First-principles data

[r2SCAN+rVV10] C₁₄H₁₄Cl₂N₂O₄ (space group P1̄): theoretical VBM–CBM gap = 4.10 eV